Hole-type charge carriers in Hf<sub>3</sub>Ba<sub>4</sub>S<sub>10</sub> in I4/mmm, No. 139 was studied in r²SCAN with spin–orbit coupling (remark: The undoped crystal's own electrons and holes change the coefficient by 10 μV/K or more up to 10¹⁹ per cm³ at 900 K, and the second set's often at heavier doping and lower temperature too. Those values hang on the gap, and on giving electrons and holes the same relaxation time. r2SCAN usually makes a gap too narrow. HSE06 gives these bands a gap of 1.43 eV), where its maximum PF/τ at 300 K equals 16 ×10¹⁰ W/(m K² s), its maximum PF/τ at 600 K equals 29 ×10¹⁰ W/(m K² s) and its maximum PF/τ at 900 K equals 42 ×10¹⁰ W/(m K² s).